We ran DFT-PBEsol on Co2BaSb2 [I4/mmm, tetragonal] (lattice parameters set to BaRh2Sb2 values) and found that its magnetization M is 0.22 μB/atom.
When CoMoNb2 [P4/mmm, tetragonal] (+3.6% axial strain in the [001] direction) is calculated with r²SCAN+rVV10, the magnetization M is 0.34 μB/atom.